DFT results

Y2CS (11-20) (P63/mmc, hexagonal), 9.2 Å thick layer by HSE => calculated band gap 0.69 eV
Ta4VMn5 (P4/mmm), (101) surface, 11.7 Å film by MVS => density of states within about 0.2 eV of the Fermi level 0.620 states/eV per atom